Simulation summary

scalar-relativistic r²SCAN run on an isolated pair of neutral Ne and Ag atoms, lowest electronic state found, spin-unrestricted finished: S² expectation value at an internuclear distance of 0.5 Å = 0.77, S² expectation value at an internuclear distance of 0.6 Å = 0.89, S² expectation value at an internuclear distance of 0.7 Å = 0.76, S² expectation value at an internuclear distance of 0.8 Å = 0.76, S² expectation value at an internuclear distance of 0.9 Å = 0.76, S² expectation value at an internuclear distance of 1 Å = 0.76